First-principles data

Task: estimate the HISS result for an O vacancy with added 2 F near the interface of amorphous La2O3 on amorphous SiO2 (0.5 Å into the amorphous La2O3 from interface 1) (remark: one site in one model; a metastable level in HSE06; the same calculation in HSE06 missed its lab check).
Answer: -1/-2 trap level above the valence band edge of amorphous La2O3 3.06 eV